First-principles data

crystal; space group; case; theory; result
Ge2MoSi2W; Amm2, #38; +1% biaxial strain in (001), no Poisson relaxation; PBE; "energy relative to the unstrained cell 4.000 meV/atom; mean in-plane stress, positive in tension 4.440 GPa"
Hg4Se3Te3Zn2; Pm, #6; +1% isotropic strain within the (100) plane; PBE; "energy relative to the unstrained cell 1.048 meV/atom; mean in-plane stress, positive in tension 0.608 GPa"
GaIn2P3; I-4m2, #119; -1% isotropic strain within the (001) plane; r2SCAN; "energy relative to the unstrained cell 1.671 meV/atom; mean in-plane stress, positive in tension -1.107 GPa"
Al3GaN6Sc2; Cm, #8; -2% isotropic strain within the (100) plane; PET-OMAD-S+D3(BJ) (machine-learned potential); "energy relative to the unstrained cell 12.95 meV/atom; mean in-plane stress, positive in tension -11.47 GPa"
Co4FeMnNi2; P3m1, #156; -1% isotropic strain within the (0001) plane; MEAM (force field); "energy relative to the unstrained cell 2.536 meV/atom; mean in-plane stress, positive in tension -3.695 GPa"
FePt2Ni4; R-3m; -2.4% biaxial strain in the (0001) plane, other dimensions held; EAM (force field); "energy relative to the unstrained cell 20.23 meV/atom; mean in-plane stress, positive in tension -12.00 GPa"
CuS2Sc; P3m1, #156; -2.4% strain applied along the [0001] axis; RPBE; "energy relative to the unstrained cell 3.921 meV/atom; uniaxial stress, positive in tension -2.657 GPa"
Ge2O6Ti; C2, #5; -1% isotropic strain within the (010) plane; rigid-ion Morse (force field); "energy relative to the unstrained cell 0.352 meV/atom; mean in-plane stress, positive in tension -0.319 GPa"
silica; P3121, #152; +2.4% isotropic strain within the (0001) plane; PBE+D3; "energy relative to the unstrained cell 4.148 meV/atom; mean in-plane stress, positive in tension 2.105 GPa"
BN2Sc; Cm, #8; +0.8% isotropic strain within the (100) plane; MACE-MPA-0 (machine-learned potential); "energy relative to the unstrained cell 2.692 meV/atom; mean in-plane stress, positive in tension 3.233 GPa"
Ga2SiTe; P3m1; -1% biaxial strain in the (0001) plane; PBE+D3(BJ); "energy relative to the unstrained cell 2.451 meV/atom; mean in-plane stress, positive in tension -1.481 GPa"
CdCl4Mn; -; two-dimensional structure, uniaxially strained in-plane by +1%, normal to a shortest lattice vector; PET-OMat-S (machine-learned potential); "energy relative to the unstrained cell 0.343 meV/atom; uniaxial stress, positive in tension 0.262 N/m"